First-principles data

We ran PBEsol on Ni8Ag2Cu2SnSb3 [I4/mmm] (remark: doubtful: the cell and its end members may not have kept one structure) and found that its alloy formation enthalpy from the P4/mmm parent compounds Ni<sub>4</sub>AgCuSn<sub>2</sub> and Ni<sub>4</sub>AgCuSb<sub>2</sub> is 0.956 meV/atom.